Calculated properties

Task: estimate the r2SCAN result for tetragonal CdPd$_{5}$Se [P4/mmm].
Answer: phonon-limited resistivity at 300 K 26 μΩ cm

Task: estimate the PBEsol result for orthorhombic RuW$_{5}$ [Cmmm].
Answer: phonon-limited resistivity at 300 K 24 μΩ cm

Task: estimate the r2SCAN result for hexagonal Al$_{2}$Ni [P$\bar{6}$2m] (constrained to the IrAl$_{2}$ lattice).
Answer: phonon-limited resistivity at 300 K 23 μΩ cm

Task: estimate the PBEsol result for tetragonal P$_{2}$YZr [P4/mmm].
Answer: phonon-limited resistivity at 300 K 22 μΩ cm

Task: estimate the r2SCAN result for hexagonal RuSrZn [P$\bar{6}$m2].
Answer: phonon-limited resistivity at 300 K 24 μΩ cm

Task: estimate the r2SCAN result for tetragonal Ge$_{3}$PdSr [I4mm].
Answer: phonon-limited resistivity at 300 K 21 μΩ cm

Task: estimate the PBEsol result for hexagonal AgCuLaZn$_{3}$ [P$\bar{6}$m2].
Answer: phonon-limited resistivity at 300 K 20 μΩ cm

Q: What does PBEsol give for trigonal AgCuPt [P3m1]?
A: The phonon-limited resistivity at 300 K is 3 μΩ cm.